First-principles data

crystal  symmetry  system  theory  result  observed
Mn2Fe3Pt2Co  Pmm2  -  PBEsol  maximum atom-resolved spin moment 3.327 μ_B  -
PdF2-type nickel fluoride  -  parallel spins  PBEsol  theoretical electronic band gap 0.78 eV  NiF2 (P42/mnm): band gap = 9.0 eV
Bi₃SbSe₂Te₄  Pm  -2% (010) biaxial strain  rev-vdW-DF2  atomic volume 31.5 Å³ per atom  -
L12 InNi₃  -  [001], [110] shear strain component = +3%  LDA  average DOS within approximately ±0.2 eV of the Fermi level 1.396 states/eV per atom; Fermi velocity averaged over the Fermi surface 1.971 10⁵ m/s; maximum atom-resolved spin moment 0.000 μ_B; spin polarization near the Fermi level -29.08 %; strain energy E_s 3.818 meV/atom; shear stress 3.319 GPa  -